Computed values

compound; space group; system; theory; remark; result
amorphous ZrO2 film on amorphous Al2O3; -; "O atom (bonded to 2 Al at 1.84 to 1.92 Å and 1 Zr at 2.10 Å; 2.2 Å from the defect's centre; 0.4 Å into the amorphous Al2O3 from the interface) at an O vacancy (charge +2; 0.6 Å into the amorphous ZrO2 from the interface) in a stack"; HSE06; "one small model of the interface; includes a wider rearrangement of the stack"; IAO partial charge on O in the ground state -0.84 e
bare Cu(111); -; "tricarbonyl(2,3-dimethylbutadiene)ruthenium adsorbed on a full inhibitor layer of ethanol (bound by EtOH → C2H5O* + ½ H2; 4.7 per nm²), less one molecule per cell,, 1.48 nm² cell, gas at 10 Pa"; transition-state theory on rev-vdW-DF2//r²SCAN+rVV10; "not checked against measurements; with estimated vibrations"; log10 of the equilibrium fractional coverage of the molecular (non-dissociated) precursor state at 250 °C, ignoring its reactions -10.1
orthorhombic ordered Hf0.5Zr0.5O2; Cmmm; Y_Zr; HSE06; -; "minimum Y–O interatomic distance in charge state +1 2.11 Å; off-center displacement of Y (charge state +1) 0.38 Å; minimum Y–O interatomic distance in charge state -1 2.21 Å; off-center displacement of Y (charge state -1) 0.01 Å"
OH⁻-induced splitting of the Si–N bond of the water-solvated silicon nitride cluster Si(NHSiH3)(NH2)2-NH2; -; with 3 extra explicit water molecules and 1 M etchant, via an associative route; LC-ωPBE-D3(BJ)/SMD//B3LYP-D4; "this method missed its lab check; ωB97M-V's Si-N barriers are far below those from measured etch rates"; "free energy of activation ΔG_act (25 °C, max. rise from reactants or any prior minimum) 66.5 kJ mol⁻¹; log₁₀(k_TST/s⁻¹) per bond (25 °C, [etchant] = 1 M) 1.1"
tetragonal LuNiBC; P4/nmm; structure optimized with r2SCAN; PBEsol + Boltzmann transport with a constant mean free path; not checked against measurements; "transverse ordinary magnetoresistance Δρ/ρ0 (three-axis mean, B × mean free path = 100 T·nm) 0.71 %; transverse ordinary magnetoresistance Δρ/ρ0 (three-axis mean, B × mean free path = 1000 T·nm) 21 %; longitudinal orbital MR (three-axis average, field × mean free path = 100 T nm) 0.15 %; longitudinal orbital MR (three-axis average, field × mean free path = 1000 T nm) 3.1 %"
oxygen vacancy in amorphous In–Ga–Zn–O (In:Ga:Zn = 3:2:1); -; -; HISS; "a learned potential made the glass; leaves out levels buried in the valence band; some of its traps are shallow in r2SCAN, and may ionise in a larger cell"; standard deviation over sites of the occupied Kohn-Sham defect level, charge 0 0.49 eV
a-SiCN:H with 21 at.% H (modeled as Si46N32C26H28); -; reaction Si-H + HF → Si-F + H2 of one molecule with one Si-H bond, at one 1.49 Å bond picked as typical, with the attacked Si bonded to H at 1.49, N at 1.87, C at 1.88 and C at 1.98 Å, and the leaving H to 1 Si; transition-state theory on r²SCAN+rVV10; "not checked against measurements; the glass is a bond-switching model; this glass's gap and easiest reactions may be those of defects; no tunnelling or back reaction"; "intrinsic rate constant at 400 °C with the molecule in place at the bond (log10 of the value in s⁻¹) 1.4; base-10 logarithm of the per-bond reaction rate in s⁻¹ under equilibrium with the gas phase (p = 1 bar, T = 400 °C) -1.9; intrinsic rate constant at 900 °C with the molecule in place at the bond (log10 of the value in s⁻¹) 6.3; base-10 logarithm of the per-bond reaction rate in s⁻¹ under equilibrium with the gas phase (p = 1 bar, T = 900 °C) 1.6"
underdense amorphous InGaZnO4 of density 4.75 g/cm³; -; O atom (bonded to 1 Ga and 2 Zn at 1.81 to 1.93 Å), pristine, quenched model 8; HSE06 on r²SCAN geometries; "such values missed their lab check; a learned potential made the glass"; ¹⁷O NMR quadrupolar coupling parameter C_Q 5.38 MHz
amorphous Ga2O3 (a-Ga2O3); -; "Ga atom (bonded to 4 O; to 5 O without the defect; 3.90 Å from the defect) at an O vacancy (charge +2; the missing O was bonded to 3 Ga; nearest metals Ga at 1.9 Å, Ga at 2.0 Å, Ga at 2.1 Å, Ga at 2.7 Å and Ga at 2.9 Å)"; LAK on r²SCAN geometries; "such values missed their lab check; a learned potential made the glass"; ⁷¹Ga quadrupolar coupling constant C_Q 23.9 MHz
Ni; Fm-3m; Pt on Ni's site next to a vacancy of Ni, in the lowest form on its migration path; RPBE; "a rival form or path lies close; this method missed its lab check"; relaxation volume ΔV_rel 1.5 Å³
alpha-quartz SiO2; P3221; N on O's site next to Sn on Si's site, charge -1, atom: O with 1 Si at 1.59 Å and 1 Sn at 1.96 Å, 2.0 Å from the defect; r2SCAN; -; "net Bader charge on O in the ground state -1.47 e; change in O Bader charge relative to the perfect crystal 0.15 e"
R-stacked bilayer MoSe2 sliding from the AbA BcB to the AbA CaC configuration; -; +4% equibiaxial strain, bottom-up stacking notation, uppercase anions; rev-vdW-DF2; "not checked against measurements; sensitive to the choice of valence shells"; "interlayer binding energy per unit area 22.27 meV/Å^2; sliding barrier ΔE 20.77 meV per unit cell; E_barrier/A for interlayer sliding 2.044 meV/Å^2; maximum interlayer shear stress 524 MPa"
bond-breaking step Si2H6* → SiH3SiH2* + H* on oxygen-precovered ruthenium (0001), 5.9 O nm⁻²; -; 1.02 nm² of surface per periodic cell; rev-vdW-DF2; -; "stretched Si-H bond length in the TS geometry (bond breaking) 2.25 Å; absolute value of the transition-state imaginary frequency, frozen slab 341 cm⁻¹; net Bader charge on the adsorbate in the activated complex 0.56 e; zero-point vibrational energy correction to the forward reaction barrier -0.04 eV"
monoclinic hafnium dioxide; -; Mn_Hf, spin-polarized, total moment 4 μB at charge state +1 and 3 μB at charge state 0; r2SCAN; "the spin is unsure; one charge would lose its carrier to a band"; "generalised configuration coordinate offset ΔQ between the +1 and 0 charge states 2.26 amu^½ Å; maximum atomic displacement between charge states +1 and 0 0.13 Å"
clean tungsten (110) surface; -; reaction Si2Cl6 → Si2Cl5* + Cl*, cell footprint 1.13 nm²; r²SCAN+rVV10; "this method missed its lab check on barriers; a lower, reacted state exists"; reaction barrier from the adsorbed state 0.16 eV
single In adatom on freestanding single-layer h-BN with an B-centred tetravacancy (central B and its three neighbours removed); -; at the energy maximum along the penetration reaction coordinate; r²SCAN+rVV10; -; "vertical distance from the sheet midplane 0.14 Å; Bader charge on the In atom 0.44 e; Hirshfeld-partitioned spin magnetization on In 0.26 μB; total magnetic moment 1 μB; shortest In–B distance d_min 2.40 Å; deformation energy, E_def, of the 2D sheet 3.84 eV"
fluorinated (-111) surface of monoclinic ZrO2 with 18.0 F atoms per nm²; -; ligand transfer F* + Hacac → acac* + HF, which hands acac to a top Zr atom (originally bonded to 5 F and 3 O), simulation cell with a 1.33 nm² cross-section parallel to the surface; r²SCAN+rVV10; "this method missed its lab check on barriers; the barrier may be largely the molecule's release from another site; the starting site has a lower form; the surface is metastable, as it has a lower form"; "energy barrier from the adsorbed state 1.02 eV; ΔETS (relative to the separated reactants) -0.29 eV"
wurtzite Al0.75Sc0.25N:C,O (2.08% C and 2.08% O on an anion-site basis); -; fully relaxed, single Al36Sc12CN46O SQS; LDA; the same calculation in r2SCAN+rVV10 missed its lab check; "basal-plane high-frequency permittivity ε∞,11, 3 ∥ c 5.17; εzz^∞ (z ∥ c) 5.54"
wurtzite AlN with Ca on 4.17% of the cation sites and Ge on 4.17% of the cation sites; -; stress-free, one quasi-random Al44Ca2Ge2N48 cell; r²SCAN+rVV10; this method missed its lab check; thickness-extensional coupling factor squared, k_t² 6.8 %
amorphous In-Ga-Zn oxide (In:Ga:Zn = 1:1:2); -; "Ga atom (bonded to 4 O; 2.64 Å from the defect) at an O vacancy holding one H (charge +1; as H on metal; the missing O was bonded to 1 Ga and 2 Zn; nearest metals Zn at 1.7 Å, Zn at 1.8 Å, Ga at 2.6 Å, Zn at 3.1 Å and Ga at 3.2 Å)"; r2SCAN; "such values missed their lab check; a learned potential made the glass"; "⁷¹Ga quadrupolar coupling constant C_Q 22.0 MHz; asymmetry parameter of the nuclear quadrupole interaction 0.51"
a-Si3N4 with 4.3 NH2/nm² and 4.3 NH/nm²; -; reaction N-H* + HfCp2Cl2 → N-Hf(C5H5)2Cl* + HCl (HfCp2Cl2 = dichlorobis(cyclopentadienyl)hafnium), cell footprint 1.16 nm²; r²SCAN+rVV10; "not checked against measurements; its edge-sharing tetrahedra may be unusually reactive; one patch of a glass that a learned potential made; the adsorbed by-product has given its proton to another atom; the slab has a lower form"; "ΔE_rxn (separated reactants → adsorbed products) -0.78 eV; desorption energy E_des of the gas-phase product 1.32 eV"
amorphous Al2O3 with 7.2 OH per nm²; -; bis(cyclopentadienyl)ruthenium adsorbed, 1.11 nm² cell; r²SCAN+rVV10; "one patch of a glass that a learned potential made; the slab has a lower form"; "closest approach of the molecule's Ru to any surface H atom 2.82 Å; net molecular charge in the adsorbed state (Bader partitioning) 0.02 e"
isolated B⁰–B⁰ atom pair; -; in the lowest electronic state located; scalar-relativistic r²SCAN; -; "highest occupied one-electron energy level at an internuclear separation of 1.2 Å -6.31 eV; highest occupied one-electron energy level at an internuclear separation of 1.3 Å -6.33 eV"
dissociation of gaseous PH(SiH3) into PH and SiH3; -; -; r²SCAN-D4//ωB97X-D3(BJ); not checked against measurements; ΔE_diss(0 K) 2.74 eV
bare C54-phase TiSi2(001); -; "Co atom (in C5H5Co; bonded to 5 C, and to 2 Si and 2 Ti of the surface) of reacted CoCp(CO)2 (split into C5H5Co (on Si and Ti), CO (on Ti) and CO (on Si and Ti)), adsorbed at a surface density of 0.64 × 10¹⁴ per cm²"; PBEsol ΔSCF on r²SCAN+rVV10 geometries; "not checked against measurements; the thin slab distorts; the surface is metastable, as it has a lower form; other products may be lower; less sure for a transition metal in a compound"; core-level Co 2p3/2 binding-energy shift (relative to Co bonded to 7 C in gaseous CoCp(CO)2, after adding the adsorbate-free surface's work function) -4.01 eV
gas-phase electron-impact dissociative ionization SnHF2 + e⁻ → F⁺ + SnHF + 2e⁻; -; -; B2GP-PLYP-D3(BJ)//ωB97X-D3(BJ); not checked against measurements; thermochemical onset at 0 K 20.80 eV
MoCl4(g) + 2 SiH4(g) → Mo(s) + 2 SiCl2(g) + 4 H2(g); -; -; CCSD(T) with measured sublimation enthalpies; -; ΔrH(298 K) -0.69 eV
hexagonal ZnO (zinc monoxide); P63mc; Li interstitial at the (11-20) prismatic stacking fault, R = 1/2[1-101], q = +1; PBEsol on r²SCAN geometries; not checked against measurements; defect–fault interaction energy at the energetically preferred fault site, negative if attractive -0.514 eV
HF-induced splitting of VO(OH)2-OVO(OH)2 (V2O5 model cluster) at its V–O bond under aqueous conditions; -; with 3 extra explicit water molecules and 1 M etchant, route where the new group first attaches to the metal; LC-ωPBE-D3(BJ)/SMD//B3LYP-D4; "this method missed its lab check; the metal has fewer neighbors than in many solids, so may react far more easily than its film; the metal may hold too few waters; ωB97M-V's barriers on metals are below measured ones; forms with a further bridge, which can be much lower, were left out"; "free energy of activation ΔG_act (25 °C, max. rise from reactants or any prior minimum) 54.6 kJ mol⁻¹; log₁₀(k_TST/s⁻¹) per bond (25 °C, [etchant] = 1 M) 3.2"
gaseous PCl2Br⁺; -; doublet, cation of: bromodichlorophosphine; ωB97X-D3(BJ); -; vibrational zero-point energy 0.144 eV
breakdown of CH2C(O)CHCCHC already adsorbed on iridium (111) into CCHCCHCO* and CH2*; -; -; rev-vdW-DF2; not checked against measurements; reaction energy at infinite separation of the adsorbed species 0.21 eV
(01-12) facet of InF3; -; reaction InI2* + F* → In vacancy + InFI2(g) at a top In atom (originally bonded to 6 F), simulation cell with a 1.17 nm² cross-section parallel to the surface; HSE06-D3(BJ)//r²SCAN+rVV10; "not checked against measurements; a state may be metastable"; etch product desorption energy 3.66 eV